First-principles data

Within DFT-PBE, a film with its surfaces parallel to the (110) planes of RuIr (about 8 Å thick ({100} on the underlying cubic axes)) is found to have a mean density of states in a window of roughly ±0.2 eV centred on EF of 1.220 states/eV per atom.

The (100) surface of rutile VO2 [P42/mnm] (6.9 Å film) was studied in DFT-PBE, where its mean density of states in a window of roughly ±0.2 eV centred on EF equals 0.413 states/eV per atom, its degree of spin polarisation around EF equals 95.72 % and its largest on-site spin moment equals 1.100 μ_B.

Within optB88-vdW, a (11-20)-oriented surface of MgPb3 [P-6m2] (7.0 Å film) (remark: doubtful) is found to have a mean density of states in a window of roughly ±0.2 eV centred on EF of 0.488 states/eV per atom.

The (100) surface of CaBeTiPb2 [P4/nmm] (9.0 Å film) was studied in DFT (r2SCAN), where its mean density of states in a window of roughly ±0.2 eV centred on EF equals 0.332 states/eV per atom and its largest on-site spin moment equals 0.004 μ_B.

Within r²SCAN+D3(BJ), a freestanding sheet of TiSSe [P3m1] (1 layer) is found to have a mean density of states in a window of roughly ±0.2 eV centred on EF of 0.145 states/eV per atom.

Within RPBE, a (110)-oriented surface of tungsten digermanide (WGe2) [I4/mmm] (7.0 Å film) is found to have a mean density of states in a window of roughly ±0.2 eV centred on EF of 0.594 states/eV per atom.

The (010) surface of NiTi [P21/m] (8.0 Å film) was studied in DFT-PBEsol, where its mean density of states in a window of roughly ±0.2 eV centred on EF equals 1.098 states/eV per atom.

NiCuZn2 [P4/mmm] was studied in revPBE, where its mean density of states in a window of roughly ±0.2 eV centred on EF equals 0.414 states/eV per atom and its average electron speed at the Fermi level equals 6.765 10⁵ m/s.